Mg₂Pd₅Au₅ in #12
functional: SevenNet-l3i5 (machine-learned potential)
shear modulus (Hill average): 36.97 GPa
Young's modulus (Hill average): 101.1 GPa
Poisson's ratio (Hill average): 0.368
longitudinal speed of sound in a polycrystal: 3.690 km/s
transverse speed of sound in a polycrystal: 1.687 km/s
elastic Debye temperature: 221.6 K

Na₃LuAs₂ in #12
functional: DFT-PBEsol
shear modulus (Hill average): 27.41 GPa
Young's modulus (Hill average): 67.43 GPa
Poisson's ratio (Hill average): 0.230
longitudinal speed of sound in a polycrystal: 3.925 km/s
transverse speed of sound in a polycrystal: 2.324 km/s
elastic Debye temperature: 275.7 K

Cs₂AlH₄F in #123
functional: DFT-HSE06
shear modulus (Hill average): 13.51 GPa
elastic constant C33: 64.18 GPa
elastic constant C44: 15.24 GPa
energy of mixing from Cs2AlF5 and Cs2AlH5 in the P4/mmm structure: 24.08 meV/atom
Poisson's ratio (Hill average): 0.151
longitudinal speed of sound in a polycrystal: 3.188 km/s

Pb₃CdTe₄ in #65
functional: PET-OMAD-S (machine-learned potential)
shear modulus (Hill average): 19.63 GPa
Young's modulus (Hill average): 51.22 GPa
Poisson's ratio (Hill average): 0.304
longitudinal speed of sound in a polycrystal: 2.930 km/s
transverse speed of sound in a polycrystal: 1.554 km/s
elastic Debye temperature: 163.2 K

beta-Mg2P2O7 in C2/m
functional: SevenNet-0+D3(BJ) (machine-learned potential)
shear modulus (Hill average): 63.10 GPa
Young's modulus (Hill average): 160.6 GPa
Poisson's ratio (Hill average): 0.272
longitudinal speed of sound in a polycrystal: 8.021 km/s
transverse speed of sound in a polycrystal: 4.486 km/s
elastic Debye temperature: 674.4 K

Zr₂V₃Ir in #194
functional: PET-OMAD-S (machine-learned potential)
shear modulus (Hill average): 33.41 GPa
Young's modulus (Hill average): 93.60 GPa
elastic constant C11: 188.9 GPa
elastic constant C12: 143.0 GPa
elastic constant C13: 129.5 GPa
elastic constant C33: 234.8 GPa

wurtzite SiGe in P63mc
functional: GFN1-xTB (tight binding)
shear modulus (Hill average): 38.17 GPa
Young's modulus (Hill average): 98.03 GPa
elastic constant C11: 133.3 GPa
elastic constant C12: 52.18 GPa
elastic constant C13: 39.82 GPa
elastic constant C33: 150.7 GPa

Mg₂Cd₂SeTe₃ in #38
functional: PET-OMAD-S+D3(BJ) (machine-learned potential)
shear modulus (Hill average): 11.14 GPa
Young's modulus (Hill average): 30.78 GPa
highest zone-centre vibration of the computed cell: 286.8 cm⁻¹
energy of mixing from Cd4SeTe3 and Mg4SeTe3 in the Amm2 structure: 5.062 meV/atom
Poisson's ratio (Hill average): 0.382
longitudinal speed of sound in a polycrystal: 3.435 km/s

SnHgS₂ in #164
functional: rev-vdW-DF2
shear modulus (Hill average): 13.90 GPa
Young's modulus (Hill average): 35.16 GPa
elastic constant C11: 77.33 GPa
elastic constant C12: 22.34 GPa
elastic constant C13: 8.92 GPa
elastic constant C33: 25.79 GPa

Pt7Pd2 in P-31m
functional: EAM (force field)
shear modulus (Hill average): 64.05 GPa
Young's modulus (Hill average): 178.6 GPa
elastic constant C11: 380.4 GPa
elastic constant C12: 241.2 GPa
elastic constant C13: 227.2 GPa
elastic constant C33: 379.2 GPa

Mn₅B₂Ge in #140
functional: PET-OMat-S (machine-learned potential)
shear modulus (Hill average): 114.4 GPa
Young's modulus (Hill average): 281.9 GPa
elastic constant C11: 329.4 GPa
elastic constant C12: 103.6 GPa
elastic constant C13: 116.3 GPa
elastic constant C33: 253.4 GPa

YScSe₂ in #164
functional: PET-OMat-S (machine-learned potential)
shear modulus (Hill average): 40.96 GPa
Young's modulus (Hill average): 104.8 GPa
elastic constant C11: 112.7 GPa
elastic constant C12: 43.51 GPa
elastic constant C13: 71.10 GPa
elastic constant C33: 129.4 GPa

Cs₆AgAuO₂ in #187
functional: DFT-r2SCAN
shear modulus (Hill average): 3.76 GPa
Young's modulus (Hill average): 9.95 GPa
energy of mixing from Cs3AuO and Cs3AgO in the P63/mmc structure: 1.435 meV/atom
Poisson's ratio (Hill average): 0.323

Zr₂Ga in #140
functional: MACE-MPA-0 (machine-learned potential)
shear modulus (Hill average): 39.45 GPa
Young's modulus (Hill average): 103.1 GPa
elastic constant C11: 133.4 GPa
elastic constant C12: 96.46 GPa
elastic constant C13: 60.85 GPa
elastic constant C33: 113.4 GPa

hafnium germanate in #141
functional: MACE-MPA-0 (machine-learned potential)
shear modulus (Hill average): 76.84 GPa
Young's modulus (Hill average): 204.2 GPa
elastic constant C11: 337.7 GPa
elastic constant C12: 81.29 GPa
elastic constant C13: 137.8 GPa
elastic constant C33: 429.7 GPa

Nb₂Mo₂CN₃ in #10
functional: PET-MAD-S 1.6 (machine-learned potential)
shear modulus (Hill average): 156.5 GPa
Young's modulus (Hill average): 394.7 GPa
Poisson's ratio (Hill average): 0.261
longitudinal speed of sound in a polycrystal: 7.511 km/s
transverse speed of sound in a polycrystal: 4.273 km/s
elastic Debye temperature: 646.8 K

ordered Ba₀.₅Ca₀.₅P in #187
functional: DFT-HSE06
shear modulus (Hill average): 28.44 GPa
Young's modulus (Hill average): 70.86 GPa
elastic constant C11: 86.57 GPa
elastic constant C12: 36.14 GPa
elastic constant C13: 21.33 GPa
elastic constant C33: 88.55 GPa

Co2Pt2Cu in Imm2
functional: EAM (force field)
shear modulus (Hill average): 53.98 GPa
Young's modulus (Hill average): 148.2 GPa
Poisson's ratio (Hill average): 0.373
longitudinal speed of sound in a polycrystal: 4.204 km/s
transverse speed of sound in a polycrystal: 1.893 km/s
elastic Debye temperature: 273.2 K

Pd₂Au₃Sn₂ in #12
functional: PET-OMat-S (machine-learned potential)
shear modulus (Hill average): 15.11 GPa
Young's modulus (Hill average): 43.14 GPa
Poisson's ratio (Hill average): 0.428
longitudinal speed of sound in a polycrystal: 3.006 km/s
transverse speed of sound in a polycrystal: 1.069 km/s
elastic Debye temperature: 136.3 K

ordered Mg₀.₄Zn₀.₆S in #5
functional: DFT-HSE06
shear modulus (Hill average): 27.69 GPa
Young's modulus (Hill average): 73.18 GPa
Poisson's ratio (Hill average): 0.321
longitudinal speed of sound in a polycrystal: 5.735 km/s
transverse speed of sound in a polycrystal: 2.943 km/s
elastic Debye temperature: 355.5 K

Ba₂Cu₂O₃ in #12
functional: MACE-MPA-0 (machine-learned potential)
shear modulus (Hill average): 15.56 GPa
Young's modulus (Hill average): 41.97 GPa
Poisson's ratio (Hill average): 0.349
longitudinal speed of sound in a polycrystal: 3.714 km/s
transverse speed of sound in a polycrystal: 1.788 km/s
elastic Debye temperature: 213.8 K

Cu2ZnSnS4 in I-42m
functional: MACE-MPA-0 (machine-learned potential)
shear modulus (Hill average): 25.53 GPa
Young's modulus (Hill average): 67.91 GPa
elastic constant C11: 85.85 GPa
elastic constant C12: 59.40 GPa
elastic constant C13: 56.34 GPa
elastic constant C33: 82.84 GPa

TiCuAu₈ in #12
functional: MACE-MPA-0 (machine-learned potential)
shear modulus (Hill average): 25.99 GPa
Young's modulus (Hill average): 73.32 GPa
highest zone-centre vibration of the computed cell: 177.3 cm⁻¹
energy of mixing from TiAu9 and TiCu9 in the C2/m structure: -14.84 meV/atom
Poisson's ratio (Hill average): 0.410
longitudinal speed of sound in a polycrystal: 3.249 km/s

Sn3Ge2Si in I-4m2
functional: DFT-PBEsol
shear modulus (Hill average): 31.87 GPa
Young's modulus (Hill average): 80.14 GPa
elastic constant C11: 100.9 GPa
elastic constant C12: 25.25 GPa
elastic constant C13: 39.47 GPa
elastic constant C33: 85.18 GPa